In5N4As (Imm2) was studied in AM05 (remark: doubtful: it includes the strain energy of another functional's geometry), where its heat of formation equals 0.01 eV atom⁻¹. Ba2YTaO6 (Fm-3m) was studied in r²SCAN (remark: doubtful: it includes the strain energy of another functional's geometry), where its heat of formation equals -3.52 eV atom⁻¹. Measurements on InN (P63mc) find a formation enthalpy of -4.8 kcal/mol (298 K). Within GGA-PBE, rock-salt InN (remark: doubtful: it includes the strain energy of another functional's geometry) is found to have a heat of formation of 0.33 eV atom⁻¹. Within GGA-PBE, Ge5Si6Sn (P3m1, no. 156) is found to have a heat of formation of 0.07 eV atom⁻¹.